compound	space group	system	experimental value	method	remark	result
MgHgTeSe	Cm	-	-	PET-MAD-S 1.6 (machine-learned potential)	-	lowest optical phonon at the zone centre (negative if imaginary) 20.28 cm⁻¹
AgZn2GaSe4	I-42m	under uniaxial strain of -2.4% in the [110] direction	-	HSE06	without LO-TO splitting	highest zone-center phonon 254 cm-1
YZn3Al2	P6/mmm	-	-	optB88-vdW	-	density of states within about 0.2 eV of the Fermi level 0.534 states/eV per atom
NiAlAs	F-43m	-	-	r2SCAN	-	volume 14.8 Å³/atom
Ag4Au2TaNbSe4S4	Pmm2	-	-	PET-MAD-S 1.6 (machine-learned potential)	-	bulk modulus 24 GPa
Ba2YAuO6	Fm-3m	-	-	PET-MAD-S 1.6+D3(BJ) (machine-learned potential)	-	volume 14.7 Å³/atom
PH2F3	Cmcm	at 2 GPa	-	optPBE-vdW	-	lowest optical phonon at the zone centre (negative if imaginary) -46.20 cm⁻¹
Ba2TaO4	I4/mmm	-	-	BLYP	-	volume 16.9 Å³/atom
zinc-blende gallium(III) nitride	F-43m	-	GaN (P63mc): thermal conductivity 2 W/(cm K) (300 K)	PET-OMat-S (machine-learned potential)	-	mean lattice thermal conductivity at 300 K 194.3 W/(m K); mean lattice thermal conductivity at 300 K with a single isotope of each element 277.6 W/(m K)
Hf3Zn2Sn	P4/mmm	-	-	LDA	-	formation energy -0.23 eV/atom
NaBeAs	P63/mmc	-	-	AFQMC	-	cohesive energy 3.028 eV/atom
AlBAs2	P-4m2	-	-	PET-OMAD-S+D3(BJ) (machine-learned potential)	-	volume 17.6 Å³/atom